1. amorphous InGaZnO₄ generated with a cooling rate of 3 K/ps, In atom (bonded to 5 O at 2.04 to 2.21 Å), melt-quench model no. 1, without defects: HSE06 on r2SCAN geometries (remark: such values missed their lab check, which had only other elements; a learned potential made the glass) nuclear quadrupole interaction constant C_Q(¹¹⁵In) -206 MHz
2. (Zn, Si)-codoped w-Al₀.₇₅Sc₀.₂₅N with Zn on 8.33% and Si on 8.33% of cation sites, stress-free, Al₂₈Sc₁₂Si₄Zn₄N₄₈ SQS supercell, one configuration: r2SCAN+rVV10 mean Bader charge on Al atoms 2.50 e, mean Bader charge on Si atoms 3.14 e, mean Bader charge on Sc atoms 1.89 e, mean Bader charge on Zn atoms 1.09 e, mean Bader charge on N atoms -2.28 e
3. polar orthorhombic (Pca21) ZrO2 with Bi on 18.8% of the cation sites and compensating vacancies on 4.69% of the O sites, stress-free, one quasi-random Zr26Bi6O61 cell, single domain, axis 1 the long one and 3 along the polarization as counted from fluorite: r2SCAN+rVV10 (remark: not checked against measurements; a more distorted form of the stress-free polar phase is lower) e33 -1.19 C m⁻², e31 -1.85 C m⁻², e32 -2.09 C m⁻², e15 -0.43 C m⁻², e24 0.47 C m⁻²
4. amorphous In₂O₃ (a-In₂O₃), O atom (neighbours In at 2.10 Å (which has 4 O), In at 2.14 Å (6 O), In at 2.17 Å (5 O), In at 2.52 Å (6 O); 2.51 Å from the defect) at an O vacancy holding one H (charge 0; as H on metal; the missing O was bonded to 3 In; nearest metals In at 1.6 Å, In at 2.1 Å, In at 2.4 Å, In at 3.1 Å and In at 3.8 Å): DFT (r2SCAN) (remark: a learned potential made the glass; this form is never the stable one in HSE06) Ns↑ − Ns↓ in the atom's PAW sphere 0.007 electrons, atomic p spin population (PAW sphere) 0.056 electrons
5. gas-phase dissociation Al(iPr)Cl2⁺ → Al(iPr)Cl + Cl⁺: ωB97M-V//ωB97X-D3(BJ) (remark: not checked against measurements) D(0 K) 9.11 eV
6. aqueous [AlF(H₂O)₅]²⁺ ion, six-coordinate octahedral, total spin 0: B3LYP-D4/C-PCM with 12 explicit outer waters mean bond length ⟨Al–F⟩ 1.791 Å, mean bond length ⟨Al–Ow⟩ 1.920 Å, number of hydrogen bonds donated to outer-sphere water molecules 9, number of H-bonds accepted by the solute from the outer waters 2
7. amorphous indium gallium zinc oxide with an atomic ratio of In:Ga:Zn = 1:1:4, O atom (bonded to 1 Ga and 2 Zn; 3.81 Å from the defect) at interstitial H (charge -1; as a hydroxyl; nearest metals Zn at 2.2 Å, Zn at 2.3 Å, In at 2.5 Å, Zn at 2.7 Å and Zn at 2.9 Å): LAK on r2SCAN geometries (remark: such values missed their lab check; a learned potential made the glass; metals trap two of the electrons, and in HSE06 such forms are almost never as stable as charge +1; includes a lasting rearrangement of the glass) ¹⁷O NMR quadrupolar coupling parameter C_Q 4.71 MHz
8. clean W(110), reaction Hf(NO3)4 → HfN3O10* + O* + NO* (in which further bonds part too), 1.13 nm² slab cell, gas phase at 10 Pa: transition-state theory on optB88-vdW//r2SCAN+rVV10 (remark: r2SCAN+rVV10 missed its lab check on sticking probabilities; a lower, reacted state exists; an upper limit; no saddle was found) log10 γ (γ = reaction probability per collision) at 250 °C 0.0
9. freestanding ZrO₂ membrane with (1̄11) faces and 3 cation layers, derived from the monoclinic P21/c polymorph, 4 H₂O adsorbed on each surface per 44 Å² cell: r2SCAN+rVV10 (remark: not checked against measurements; some molecules are loosely bound and turn easily; sensitive to the arrangement of H) avg. O bond length (O CN = 3, higher-E_vac side) 2.13 Å, ⟨q_Bader⟩ of O bound to 3 cations at the higher-E_vac surface -1.32 e, avg. O bond length (O CN = 4, higher-E_vac side) 2.19 Å, ⟨q_Bader⟩ of O bound to 4 cations at the higher-E_vac surface -1.35 e, average bond length of OH bonded to 1 cation on the surface with the higher vacuum level 2.17 Å, mean QTAIM charge of OH bonded to 1 cation at the surface with the higher vacuum energy level -0.70 e
10. a single O adatom on bare α-Al2O3(0001): r2SCAN+rVV10 (remark: not checked against measurements) E_ads (vs. isolated atom, negative = bound) -2.034 eV
11. amorphous indium zinc oxide (In:Zn = 5:1 in atomic ratio) with interstitial hydrogen, avg. over sites: DFT (r2SCAN) (remark: a learned potential made the glass; not checked against measurements; the RPA puts such levels lower in energy) thermodynamic transition level (+1/-1) below EC (only the hydride considered at q = -1) -1.52 eV
12. α-cristobalite SiO2(101) with 4.9 single silanols per nm², C atom (in C11H13Hf; bonded to 3 H and Hf) of the adsorbed product of the step O-H* + HfCp2Me2 → O-Hf(C5H5)2Me* + CH4, coverage 0.61 per nm²: r2SCAN+rVV10 (remark: the product may have lower forms) shortest C–H bond 1.09 Å, longest C–H bond 1.10 Å, C-Hf bond distance 2.26 Å, vertical offset Δz from the highest non-H atom of the pre-adsorption surface 1.9 Å